Simulation summary

Calculations on BeMg4SSe4 [R3m] with DFT (PBEsol) yield a formation energy of -1.1 eV atom⁻¹.
With PET-MAD-S 1.6 (machine-learned potential), we obtain for Ta2AlC [R-3m] a lowest zone-centre optic mode frequency (negative when imaginary) of 125.0 1/cm.